Calculated properties

Ge1 N8 Si5 (I-4); PET-OMat-S+D3(BJ) (machine-learned potential); formation energy -1.03 eV per atom
Ca1 Nb4 O16 Sr1 Zr2 (C2); WC (remark: doubtful: it includes the strain energy of another functional's geometry); formation energy -3.02 eV per atom
Sc5N4P (I4/m); GGA-PBE; formation energy -1.65 eV per atom
D022 NbAl3 (I4/mmm); GGA-PBEsol; formation energy -0.43 eV per atom
Cd3 Mg1 Te6 Zn2 (P31m); DFT-LDA (remark: doubtful: it includes the strain energy of another functional's geometry); formation energy -0.42 eV per atom
Cd2 Hg1 Se1 Te2 (I-4m2); revPBE+D3 (remark: doubtful: it includes the strain energy of another functional's geometry); formation energy -0.31 eV per atom
As1 Bi1 Se1 Te2, 2D sheet; GGA-PBEsol; formation energy -0.11 eV per atom
CdMgZn4O6 (R3); r²SCAN (remark: doubtful: it includes the strain energy of another functional's geometry); formation energy -1.78 eV per atom
Sb2 Se2 Sn1 Te2 (R3m); PBEsol+D3(BJ) (remark: doubtful: it includes the strain energy of another functional's geometry); formation energy -0.26 eV per atom
Cd9 Hg2 S12 Zn1 (Cm); r²SCAN; formation energy -0.71 eV per atom
Al2 As1 Ga3 P4 (R3m); SevenNet-l3i5 (machine-learned potential); formation energy -0.49 eV per atom
Al1 As3 In4 P2 (I-4m2); r²SCAN+D3(BJ) (remark: doubtful: it includes the strain energy of another functional's geometry); formation energy -0.40 eV per atom
As1 In4 P2 Sb1 (Pm); revTPSS; formation energy -0.09 eV per atom
C1 O6 Si1 Ti1 (P2); GGA-PBE; formation energy -2.19 eV per atom
La2ScInO6 (P21/c); WC (remark: doubtful: it includes the strain energy of another functional's geometry); formation energy -3.15 eV per atom
Sn3Se5S (R3); r²SCAN+D3(BJ) (remark: doubtful: it includes the strain energy of another functional's geometry); formation energy -0.47 eV per atom
Cu1 Ge1 La3 Se7 (P63); SCAN (remark: doubtful: it includes the strain energy of another functional's geometry); formation energy -1.60 eV per atom
Al1 Ga1 N1 P1 (P3m1); PET-OMat-S (machine-learned potential); formation energy -0.51 eV per atom
As1 S12 Sb7 (Pm); DFT-LDA (remark: doubtful: it includes the strain energy of another functional's geometry); formation energy -0.32 eV per atom
Ag2 Pd1 Sn1 (Pmmn); DFT-LDA; formation energy -0.22 eV per atom
Al4In2WO12 (P1); TPSS (remark: doubtful: it includes the strain energy of another functional's geometry); formation energy -2.39 eV per atom
Rb2MgZnH6 (Fm-3m); DFT-LDA; formation energy -0.28 eV per atom
O4 Si1 Sn1 (I41md); DFT-LDA (remark: doubtful: it includes the strain energy of another functional's geometry); formation energy -2.43 eV per atom
Al1 As1 In5 N1 Sb4 (Pm); PBE+D3; formation energy -0.03 eV per atom